First-principles data

The (010) facet of ordered Sc0.75Al0.25N in C2/m (film 4.6 angstroms in thickness) was studied in DFT (PBEsol), where its conduction band minimum below the vacuum level equals 3.29 eV.
The (001) facet of cotunnite-type thorium disulphide (film 4.3 angstroms in thickness) was studied in DFT (PBEsol), where its conduction band minimum below the vacuum level equals 3.82 eV.